DFT results

We ran PBEsol on a (110) slab of zincblende CdS in F4̄3m, No. 216 (10.5 Å film) (remark: doubtful: it includes the strain energy of another functional's geometry) and found that its surface energy γ is 0.4 J/m^2.

We ran PBE on a (112̄0) slab of wurtzite CdTe in P6₃mc, No. 186 (7.0 Å film) and found that its surface energy γ is 0.2 J/m^2.

When the (11-20) surface of Si2CGe in R3m (5.3 Å film) is calculated with PET-MAD-S 1.6 (machine-learned potential), the surface energy γ is 1.4 J/m^2.

We ran PET-MAD-S 1.6+D3(BJ) (machine-learned potential) on a (100) slab of ordered AlP₀.₄As₀.₆ in I4̄m2, No. 119 (7.9 Å film) and found that its surface energy γ is 1.0 J/m^2.

When a (001) slab of MoSi in P2₁3, No. 198 (7.3 Å film) is calculated with PBEsol, the surface energy γ is 2.5 J/m^2.

When a (110) slab of L21 Ru₂FeSn (4.3 Å film) is calculated with WC (remark: doubtful: it includes the strain energy of another functional's geometry), the surface energy γ is 1.9 J/m^2.

When a (010) slab of InGa₂N₃ in Imm2, No. 44 (10.0 Å film) is calculated with rev-vdW-DF2 (remark: doubtful: it includes the strain energy of another functional's geometry), the surface energy γ is 1.8 J/m^2.

When the (11-20) surface of Ga3PAs2 in P3m1 (7.9 Å film) is calculated with LDA, the surface energy γ is 0.9 J/m^2.